DFT results

When the etch step (*O)SiF3 + HF(g) + NH3(g) → *OH + NH3(g) + SiF4(g) (HF breaking the last Si-O back bond, with NH3 as the proton's relay; once the site has reacted with 2 HF) on α-cristobalite SiO$_2$(101) with 4.9 NH$_2$ per nm² (in-plane cell area of 1.63 nm²) is calculated with r²SCAN+rVV10 (remark: this method missed its lab check on barriers; the surface is metastable, as it has a lower form), the activation barrier (from an intermediate) is 0.74 eV, the transition-state energy (relative to the separated reactants) is -0.95 eV and the reverse barrier (from an intermediate) is 0.72 eV.

We ran rev-vdW-DF2//r²SCAN+rVV10 on the etch step (*AsCl)(*Cl)GaCl2 → the surface without it + GaCl3(g) (GaCl3 leaving; once the site has reacted with 3 Cl2) on clean GaAs(110) surface (in-plane cell area of 1.35 nm²) (remark: not checked against measurements; no saddle was found) and found that its activation barrier is 0.92 eV and its overall barrier (largest rise from any state to a later one, desorption included) is 0.92 eV.

When the reaction O-H* + (O)2Zr(C5H5)(NMe2)* → (O)3Zr(C5H5)* + HNMe2 (later ligand exchange; following O-H* + ZrCp(NMe2)3 → O-Zr(C5H5)(NMe2)2* + HNMe2 and then O-H* + O-Zr(C5H5)(NMe2)2* → (O)2Zr(C5H5)(NMe2)* + HNMe2; the grafted Zr is bonded to three O of the surface) on hydroxylated α-Al$_2$O$_3$(0001) with 15.3 bridging OH per nm² (simulation cell of area 1.37 nm²) is calculated with HSE06-D3(BJ)//r²SCAN+rVV10 (remark: r2SCAN+rVV10 missed its lab check on barriers; a higher saddle may lie on the way; the proton has already passed before the step; the saddle may be that of another motion; the starting fragment isn't quite the equation's), the activation barrier is 0.72 eV, the reverse barrier (from the adsorbed products) is 0.10 eV and the overall barrier (largest rise from any state to a later one, desorption included) is 1.08 eV.

We ran HSE06-D3(BJ)//r²SCAN+rVV10 on the reaction Ga(C2H5)3(g) → Ga(C2H5)2* + C2H5* (dissociative adsorption) at two atoms of one trimer (bare As and bare As) on clean InAs(111)B-(2×2) surface (surface supercell of 1.92 nm²) (remark: r2SCAN+rVV10 missed its lab check on barriers) and found that its activation barrier (from the adsorbed state) is 1.57 eV, its transition-state energy (relative to the separated reactants) is 0.44 eV and its overall barrier (largest rise from any state to a later one) is 1.57 eV.